Calculated properties

[scalar-relativistic PBE0] free pair of neutral antimony and platinum atoms, lowest electronic state found, classical scattering by the repulsive part of the potential, by centre-of-mass energy (remark: not checked against measurements): σ_MT(E = 100 eV) = 5.69 Å², σ_MT(E = 300 eV) = 3.79 Å², σ_MT(E = 1000 eV) = 2.19 Å², σ_MT(E = 3000 eV) = 1.23 Å²
[scalar-relativistic CCSD(T)] free pair of neutral copper and tin atoms, lowest electronic state found, classical scattering by the repulsive part of the potential, by centre-of-mass energy (remark: not checked against measurements): σ_MT(E = 100 eV) = 4.35 Å², σ_MT(E = 300 eV) = 2.82 Å²
[scalar-relativistic MP2] free pair of neutral copper and rhodium atoms, lowest electronic state found, classical scattering by the repulsive part of the potential, by centre-of-mass energy (remark: not checked against measurements; less sure, as one determinant describes the pair poorly): σ_MT(E = 3000 eV) = 0.774 Å²
[scalar-relativistic MP2] free pair of neutral rubidium and rhodium atoms, lowest electronic state found, classical scattering by the repulsive part of the potential, by centre-of-mass energy (remark: not checked against measurements; less sure, as one determinant describes the pair poorly; far from CCSD(T), as second order isn't enough): σ_MT(E = 100 eV) = 4.56 Å², σ_MT(E = 300 eV) = 3.00 Å², σ_MT(E = 1000 eV) = 1.70 Å², σ_MT(E = 3000 eV) = 0.885 Å²
[scalar-relativistic LDA] free pair of neutral aluminum and zinc atoms, lowest electronic state found, classical scattering by the repulsive part of the potential, by centre-of-mass energy (remark: not checked against measurements): σ_MT(E = 100 eV) = 2.91 Å², σ_MT(E = 300 eV) = 1.74 Å², σ_MT(E = 1000 eV) = 0.859 Å², σ_MT(E = 3000 eV) = 0.397 Å²
[scalar-relativistic PBE0] an isolated pair of neutral P and Pt atoms, lowest electronic state found, classical scattering by the repulsive part of the potential, by centre-of-mass energy (remark: not checked against measurements): σ_MT(E = 100 eV) = 3.93 Å², σ_MT(E = 300 eV) = 2.52 Å², σ_MT(E = 1000 eV) = 1.35 Å², σ_MT(E = 3000 eV) = 0.688 Å²
[scalar-relativistic ωB97M-V] free pair of neutral aluminum and yttrium atoms, lowest electronic state found, classical scattering by the repulsive part of the potential, by centre-of-mass energy (remark: not checked against measurements): σ_MT(E = 100 eV) = 3.90 Å², σ_MT(E = 300 eV) = 2.17 Å², σ_MT(E = 1000 eV) = 1.03 Å², σ_MT(E = 3000 eV) = 0.481 Å²
[scalar-relativistic CCSD(T)] an isolated pair of neutral Ga and Y atoms, lowest electronic state found, classical scattering by the repulsive part of the potential, by centre-of-mass energy (remark: not checked against measurements): σ_MT(E = 100 eV) = 4.29 Å², σ_MT(E = 300 eV) = 2.60 Å², σ_MT(E = 1000 eV) = 1.42 Å², σ_MT(E = 3000 eV) = 0.753 Å²